Simulation summary

An F atom (bonded to Hf, and to Al of the surface) of intact adsorbed HfF4 on amorphous Al2O3 bearing 7.2 OH groups per square nanometer (coverage 0.90 per nm²) was studied in r2SCAN ΔSCF on r2SCAN+rVV10 geometries (remark: its lab check passed, but had no case like this; one small patch, and a learned potential made the glass; the surface is metastable, as it has a lower form; a bond of the surface opens), where its core-level F 1s binding energy (from the vacuum level of the adsorbate-free surface, calibrated to one measured line) equals 690.26 eV.